Calculated properties

Crystal & Case & Method & Remark & Result \\
\hline
bare silicon (001) wafer surface, 2×1 reconstructed & reaction SiH3CH3(g) → SiH2CH3* + H* (dissociative adsorption) at neighbouring atoms of two dimers in one row (bare Si and bare Si), 2.36 nm² cell & transition-state theory on RPBE//r2SCAN+rVV10 & r2SCAN+rVV10 missed its lab check on barriers; a state with two lone dangling bonds may have a lower, spin-polarized form & lg(r/s⁻¹) per free surface site, gas → TS, 1 Torr, 400 °C -1.5; lg(r/s⁻¹) per free surface site, gas → TS, 1 Torr, 600 °C -0.6; lg(r/s⁻¹) per free surface site, gas → TS, 1 Torr, 800 °C -0.1; lg(r/s⁻¹) per free surface site, gas → TS, 1 Torr, 1000 °C 0.3 \\
amorphous SiO2 with 1.4 free OH per nm² & etch step (*O)3Si(OH) + HF(g) → (*O)2SiF(OH) + *OH (HF breaking the Si-O back bond), at the Si that starts bonded to O at 1.62, O at 1.63, O at 1.65 and O at 1.66 Å, whose 1.66 Å bond breaks, 1.45 nm² cell & transition-state theory on RPBE//r2SCAN+rVV10 & r2SCAN+rVV10 missed its lab check on barriers; one patch of a glass that a learned potential made; one site of one small amorphous model; the surface is metastable, as it has a lower form & common logarithm of the rate in s⁻¹ per empty site for crossing the barrier from the gas at 1 Torr and 25 °C -11.2; common logarithm of the rate in s⁻¹ per empty site for crossing the barrier from the gas at 1 Torr and 250 °C -5.4; common logarithm of the rate in s⁻¹ per empty site for crossing the barrier from the gas at 1 Torr and 600 °C -2.2 \\
Si(001)-(2×1):H surface, apart from the reacting sites & reaction SiH4(g) → SiH3* + H* (dissociative adsorption; SiH3 goes to the Ge atom and H to the Si atom) at the two atoms of one dimer (bare Si and bare Ge), 2.36 nm² cell & transition-state theory on ωB97M-V//r2SCAN+rVV10 with a CCSD(T) cluster correction & r2SCAN+rVV10 missed its lab check on barriers & lg(r/s⁻¹) per free surface site, gas → TS, 1 Torr, 400 °C 2.0; lg(r/s⁻¹) per free surface site, gas → TS, 1 Torr, 600 °C 2.3; lg(r/s⁻¹) per free surface site, gas → TS, 1 Torr, 800 °C 2.5; lg(r/s⁻¹) per free surface site, gas → TS, 1 Torr, 1000 °C 2.7; log10(k/s⁻¹) from the adsorbed state at 400 °C 9.3; log10(k/s⁻¹) from the adsorbed state at 600 °C 9.9 \\